DFT results

compound & symmetry & method & result \\
\hline
Nb-W compound Nb$_5$W & Cmmm & DFT (r2SCAN) & mean Bader atomic volume of niobium 16.9 Å³; mean Bader atomic volume of tungsten 20.7 Å³ \\
Li2Cu2US4 & C2/m & DFT (r2SCAN) & mean Bader atomic volume of lithium 4.3 Å³; mean Bader atomic volume of copper 13.0 Å³; mean Bader atomic volume of uranium 19.0 Å³; mean Bader atomic volume of sulfur 28.8 Å³ \\
Ca-Rh-Pd compound Ca$_8$RhPd$_2$ & Cm & DFT (r2SCAN) & mean Bader atomic volume of calcium 20.9 Å³; mean Bader atomic volume of rhodium 55.5 Å³; mean Bader atomic volume of palladium 56.8 Å³ \\
Ba2YbInSe5 & Cmc21 & r2SCAN+rVV10 & mean Bader atomic volume of barium 26.9 Å³; mean Bader atomic volume of ytterbium 15.7 Å³; mean Bader atomic volume of indium 19.9 Å³; mean Bader atomic volume of selenium 35.1 Å³ \\
Zn$_2$PuLaSb$_2$O$_2$ & P4mm & DFT (r2SCAN) & mean Bader atomic volume of lanthanum 20.3 Å³; mean Bader atomic volume of plutonium 20.6 Å³; mean Bader atomic volume of zinc 15.8 Å³; mean Bader atomic volume of antimony 34.3 Å³; mean Bader atomic volume of oxygen 13.3 Å³ \\
CuZnF$_4$ (copper zinc fluoride) & Cmmm & r2SCAN+U & mean Bader atomic volume of copper 8.8 Å³; mean Bader atomic volume of zinc 8.7 Å³; mean Bader atomic volume of fluorine 12.6 Å³ \\
ZrAlSbO$_6$ & P4$_2$nm & DFT (r2SCAN) & mean Bader atomic volume of aluminum 3.3 Å³; mean Bader atomic volume of zirconium 9.9 Å³; mean Bader atomic volume of antimony 8.9 Å³; mean Bader atomic volume of oxygen 13.0 Å³ \\
Pd-Ag-Al compound Pd$_5$AgAl$_6$ & P2/m & DFT (r2SCAN) & mean Bader atomic volume of palladium 22.1 Å³; mean Bader atomic volume of silver 20.3 Å³; mean Bader atomic volume of aluminum 7.1 Å³ \\